DFT results

Task: estimate the r2SCAN meta-GGA result for Zr3Y3Sb2As4 [P-1, triclinic].
Answer: formation energy -1.37 eV per atom

Task: estimate the SevenNet-l3i5 (machine-learned potential) result for LaLiSe2 [R-3m, rhombohedral].
Answer: formation energy -1.73 eV per atom

Task: estimate the DFT (PBEsol) result for RbKS [P42/mmc].
Answer: formation energy -1.04 eV per atom

Q: What does DFT-LDA give for Ta3MoGa2C2 [P3m1]?
A: The formation energy is -0.48 eV per atom.

Task: estimate the HSE06 hybrid DFT result for AuBa2 [Cmce, orthorhombic].
Answer: formation energy -0.49 eV per atom

Task: estimate the vdW-DF2 result for Al6C3TeS2 [C2, monoclinic] (remark: doubtful: it includes the strain energy of another functional's geometry).
Answer: formation energy -0.60 eV per atom

Q: What does LAK give for In2AgSn2 [P3m1] (remark: doubtful: it includes the strain energy of another functional's geometry)?
A: The formation energy is 0.19 eV per atom.

Q: What does vdW-DF3-opt1 give for Pd2Cd5Ag [Cmmm]?
A: The formation energy is -0.23 eV per atom.